Task: estimate the optB88-vdW result for Ag_In⁰ in orthorhombic SrAgIn2 (Cmcm) (32-atom simulation cell).
Answer: density of states within about 0.4 eV of the Fermi level 0.425 states/eV per atom

Q: What does rVV10 give for Ti_V (site 1 of 2) in triclinic VSb2Se4 (P-1) (1-in-4 replacement)?
A: The density of states within about 0.4 eV of the Fermi level is 0.543 states/eV per atom, the spin polarisation near the Fermi level is 57.27 %, the net spin moment of the cell is 10.76 μB and the largest spin moment on one atom is 2.495 μB.

Q: What does r²SCAN give for Nb_Ti⁰ (site 2 of 2) in monoclinic Ti4TaNb3C8 (C2/m) (48-atom simulation cell)?
A: The density of states within about 0.4 eV of the Fermi level is 0.301 states/eV per atom.

Q: What does LDA give for trigonal SrCaZn2Si2 (P-3m1)?
A: The density of states within about 0.4 eV of the Fermi level is 0.293 states/eV per atom.

Q: What does HSE06 give for Fe_Cu in tetragonal CuO (I4/m) (1-in-16 replacement) (remark: doubtful: the cells may be in different spin or electronic states, so their differences needn't come from the stated change)?
A: The density of states within about 0.4 eV of the Fermi level is 0.140 states/eV per atom.

Q: What does HSE06 give for V_Al⁰ in cubic Ti6Al2N (Fm-3m) (36-atom simulation cell)?
A: The density of states within about 0.4 eV of the Fermi level is 0.736 states/eV per atom.

Task: estimate the HSE06 result for a neutral Mg vacancy (site 1 of 4) in Mg7CuO8 (P4/mmm) (32-atom cell) (remark: doubtful: a missing or small moment may come from starting with too little spin, or none).
Answer: density of states within about 0.4 eV of the Fermi level 0.000 states/eV per atom

Task: estimate the SOGGA result for Ga_Ti⁰ in hexagonal TiZnGa (P-6m2) (36-atom simulation cell).
Answer: density of states within about 0.4 eV of the Fermi level 0.487 states/eV per atom

Task: estimate the vdW-DF2 result for Mg_Ag⁰ in tetragonal Mg2Au2Ag (P4/mbm) (30-atom simulation cell).
Answer: density of states within about 0.4 eV of the Fermi level 0.339 states/eV per atom

Q: What does r²SCAN give for V_O⁰ (next to 6 Ba) in tetragonal Ba4RhO6 (I4/mmm) (33-atom simulation cell)?
A: The density of states within about 0.4 eV of the Fermi level is 0.313 states/eV per atom.

Task: estimate the rVV10 result for Cl_Se (site 1 of 9) in trigonal Hf5Se9Te (P3m1) (1-in-27 replacement).
Answer: density of states within about 0.4 eV of the Fermi level 0.249 states/eV per atom

Task: estimate the r2SCAN+D3(BJ) result for trigonal Ti4Si2CN (P-3m1).
Answer: density of states within about 0.4 eV of the Fermi level 0.383 states/eV per atom

Task: estimate the HSE06 result for monoclinic CaYIrZn (C2).
Answer: density of states within about 0.4 eV of the Fermi level 0.505 states/eV per atom

Task: estimate the PBEsol result for triclinic Ru5PtAg4Cu4 (P-1).
Answer: density of states within about 0.4 eV of the Fermi level 0.874 states/eV per atom and energy of mixing from Pt3Ag2Cu2 and Ru3Ag2Cu2 in the C2/m structure 10.55 meV/atom

Task: estimate the HSE06 result for Zr_Nb (site 1 of 5) in tetragonal Nb14MoRh (P4/mmm) (1-in-28 replacement).
Answer: density of states within about 0.4 eV of the Fermi level 0.883 states/eV per atom

Q: What does r2SCAN+SOC give for orthorhombic Au3Al2 (Pnma)?
A: The density of states within about 0.4 eV of the Fermi level is 0.221 states/eV per atom.